Relaxed structures from a DFT study of the aqueous oxidation of the Al-N bond of Al(OH)2(H2O)-NH2 (a cluster model of AlN) by H2O2; 3 further explicit waters, multistep oxidation

They can include metastable forms and fragments. Learned potentials proposed many of the starting structures.

The reactants' complex (1 Al, 14 H, 1 N and 8 O atoms, singlet), relaxed in B3LYP-D4 in a continuum of water:
24
pbc="F F F"
O -1.123 -0.71 -0.005
Al -0.166 0.381 -1.012
O -0.913 1.965 -1.029
O 0.395 -0.237 -2.546
N 1.451 0.438 0.056
O -1.083 -0.012 2.599
O 0.012 0.928 2.622
O 1.838 -2.541 -1.898
O -1.064 3.058 1.426
O 0.425 -2.923 0.529
H -2.027 -0.927 -0.274
H -0.627 2.602 -1.699
H -0.226 -0.32 -3.283
H -0.205 -2.178 0.369
H 1.193 0.59 1.046
H 1.98 -0.44 0.011
H -1.111 -0.301 1.642
H -0.406 1.763 2.257
H 1.391 -2.753 -1.049
H 1.348 -1.751 -2.221
H -1.998 3.198 1.645
H -1.061 2.706 0.494
H -0.123 -3.722 0.53
H 2.098 1.187 -0.21

The products' complex (1 Al, 14 H, 1 N and 8 O atoms, singlet), relaxed in B3LYP-D4 in a continuum of water:
24
pbc="F F F"
O -0.64 1.932 -2.801
Al -0.111 1.233 -1.279
O 1.418 1.932 -0.711
O -1.411 1.373 -0.095
N 0.684 -1.174 1.792
O 1.153 -1.824 0.641
O -2.043 -2.164 -1.086
O -1.999 -0.787 1.364
O 1.948 1.277 1.816
O 0.153 -0.535 -1.379
H 0.025 2.066 -3.49
H 1.56 2.874 -0.877
H -1.639 2.252 0.235
H -2.149 -1.419 0.627
H 0.774 -1.298 -0.147
H 1.164 -0.235 1.898
H 0.92 -1.769 2.596
H -1.249 -1.601 -1.268
H -1.709 -3.073 -1.086
H -1.849 0.073 0.881
H 1.801 1.563 0.867
H 2.908 1.186 1.912
H -0.371 -1.05 1.74
H 0.659 -0.833 -2.149

An intermediate (1 Al, 14 H, 1 N and 8 O atoms, singlet), relaxed in B3LYP-D4 in a continuum of water:
24
pbc="F F F"
O 2.018 -0.339 0.794
Al 0.635 -1.1 -0.442
O 1.803 -2.187 -1.203
O -0.33 -1.573 0.988
N -0.854 -1.771 -1.651
O 1.13 1.67 -1.026
O 0.276 0.519 -1.234
O -2.224 1.452 -0.934
O -1.766 0.643 1.704
O 0.683 1.773 1.721
H 1.662 0.44 1.304
H 2.704 -2.196 -0.854
H 0.168 -1.667 1.81
H -1.332 -0.217 1.462
H -0.651 -1.647 -2.646
H -1.012 -2.773 -1.508
H 0.953 1.913 -0.087
H 2.845 -0.038 0.385
H -2.204 2.407 -1.095
H -1.295 1.137 -1.11
H -1.751 -1.31 -1.477
H -2.066 0.998 0.837
H 0.859 2.414 2.425
H -0.255 1.452 1.836

The reactants' complex (1 Al, 14 H, 1 N and 8 O atoms, singlet), relaxed in B3LYP-D4 in a continuum of water:
24
pbc="F F F"
O 1.264 1.048 -2.149
Al 0.768 0.632 -0.498
O 0.622 -1.109 -0.032
O -1.167 0.562 -1.058
N 2.736 0.722 0.077
O -2.592 0.602 1.263
O -1.932 1.588 2.088
O -1.193 -2.101 -1.776
O -1.222 -1.586 1.866
O 0.26 1.871 0.693
H 0.551 1.162 -2.791
H 1.433 -1.584 0.195
H -1.372 -0.3 -1.493
H -1.791 0.622 -0.289
H 3.133 1.656 -0.064
H 3.321 0.081 -0.467
H -1.672 -2.412 1.633
H 0.945 2.293 1.226
H -0.795 -2.315 -2.633
H -0.428 -1.945 -1.164
H -2.172 -0.261 1.563
H 2.89 0.488 1.062
H -1.068 1.744 1.582
H -0.521 -1.459 1.166
